According to PBE, RbAu4In2 (I4/mcm) (remark: doubtful) has a density of states within about 0.4 eV of the Fermi energy of 0.326 states/eV per atom.